Simulation summary

In/Ta co-doped tetragonal Hf0.5Zr0.5O2 (P42/nmc) with 3.12% In and 3.12% Ta on the cation sites, relaxed lattice parameters and positions (zero stress), one Hf15Zr15InTaO64 SQS, no configurational averaging by DFT-LDA (remark: not checked against measurements; the cell is held, and may deform if free) -> mean optical permittivity 5.41
clean (100) surface of silicon with p(2×2) ordering of buckled dimers, F atom (bonded to Si of the surface; one of 2 alike) of reacted F2 (split into 2 × F (on Si)), surface coverage 0.85 nm⁻² by PBEsol ΔSCF on r2SCAN+rVV10 geometries (remark: not checked against measurements; other products may be lower) -> core-level F 1s binding-energy shift (relative to F bonded to F in gaseous F2) -6.49 eV
OH-terminated amorphous SiO2 (4.1 OH nm⁻²), reaction [C6H14Si]H* + RuO4 → [C6H14Si]ORuO2(OH)* at a full inhibitor layer of butyl(dimethylamino)dimethylsilane (bound by SiMe2(nBu)(NMe2) + H* → SiC6H15* + C2H7N; 2.1 per nm²), A = 1.45 nm², P = 10 Pa by transition-state theory on optB88-vdW//r2SCAN+rVV10 (remark: not checked against measurements; one patch of a glass that a learned potential made; the product can fall back, so it assumes a further step that takes 1 s; the slab has a lower form; with estimated vibrations) -> log10 of the net rate per site in s⁻¹, ignoring competing reactions (150 °C) -3.1, log10 of the net rate per site in s⁻¹, ignoring competing reactions (250 °C) -3.1, log10 of the net rate per site in s⁻¹, ignoring competing reactions (350 °C) -4.5
single Cr atom on unsupported pristine single-layer graphene at 4% equibiaxial tensile strain, adsorbed state, 72-atom supercell of the sheet by r2SCAN+rVV10 -> work function (on the atom's side) 4.16 eV
amorphous As2Se3, reaction As-Se + H2O → As-OH + H-Se of one molecule with one As-Se bond, at one 2.43 Å bond picked as typical, with the attacked As bonded to 3 Se, and the leaving Se to 2 As at an angle of 98° to the bond, at the transition state by r2SCAN+rVV10 (remark: a learned potential made the glass) -> imaginary wavenumber with the rest of the glass held still 612 cm-1, distance from the attacked As to the leaving Se 4.14 Å, distance from the attacked As to the molecule's O 1.92 Å, distance from the molecule's O to the transferred H 1.25 Å, distance from the leaving Se to the transferred H 1.69 Å
amorphous HfO2 between TiN(001) electrodes with 5.2 more O per nm², O atom (bonded to 1 B at 1.38 Å and 2 Hf at 2.15 to 2.26 Å; bonded to the added B; 3.5 Å into the amorphous HfO2 from the electrode's outer plane) at interstitial B (2.4 Å into the amorphous HfO2 from the electrode's outer plane) in a stack by LAK ΔSCF on r2SCAN geometries (remark: atoms' shifts narrowly missed their lab check; one small model of the interface; the stack has a lower, rebuilt form; includes a wider rearrangement of the stack; the oxide's binding energies are probably too high) -> core-level O 1s binding energy (from the Fermi level, calibrated to one measured line) 531.51 eV
Ca/Ge co-doped zinc-blende GaN (8.33% Ca and 8.33% Ge, as fractions of cation sites), relaxed lattice parameters and positions (zero stress), one Ga40Ca4Ge4N48 SQS, no configurational averaging by r²SCAN (remark: not checked against measurements) -> lattice constant a 4.553 Å
dissociation of adsorbed Ta(NH3)I to adsorbed TaI and NH3 on N-terminated ε-TaN(10-11) by r2SCAN+rVV10//rev-vdW-DF2 (remark: the same calculation in rev-vdW-DF2 missed its lab check) -> activation barrier from the adsorbed reactant 0.66 eV
Zr4Al3 [P6/mmm], Zr vacancy by RPBE (remark: the same calculation in r2SCAN missed its lab check on diffusion in compounds) -> effective formation energy (stoichiometric crystal at 300 °C) 2.04 eV
tetragonal Hf0.5Zr0.5O2 (P42/nmc) whose O sites are 3.12% vacant, uncompensated, coherent with the (111) plane of the polar phase at 0% biaxial strain, in its own most stable orientation, one SQS supercell (Hf16Zr16O62) by GGA-PBEsol (remark: not checked against measurements) -> mean optical permittivity 5.89
HCN–MoSi2(110) adsorption system (tetragonal substrate, molybdenum/silicon surface termination) by rev-vdW-DF2 -> shortest bond from adsorbate C to surface Si 1.88 Å, shortest bond from adsorbate C to surface Mo 2.22 Å, shortest bond from adsorbate N to surface Si 1.80 Å, shortest bond from adsorbate N to surface Mo 2.15 Å, C-H bond length within the adsorbate 1.10 Å, C-N bond length within the adsorbate 1.38 Å
amorphous In-Ga-O with In:Ga = 1:2, In atom (bonded to 5 O; 3.36 Å from the defect) at an O vacancy holding one H (charge -1; as H on metal; the missing O was bonded to 2 In and 2 Ga; nearest metals Ga at 1.9 Å, Ga at 2.4 Å, In at 2.5 Å, In at 2.6 Å and In at 2.7 Å) by r²SCAN (remark: not checked against measurements; a learned potential made the glass; metals trap two of the electrons, and in HSE06 such forms are almost never as stable as charge +1; without the cell's charged background, about 0.2 eV higher per unit of positive charge; with the core hole its sign may differ) -> initial-state In 1s binding-energy shift (relative to its element's mean in the defect-free film) 0.20 eV, initial-state In 1s binding-energy shift (relative to the same atom without the defect) 0.07 eV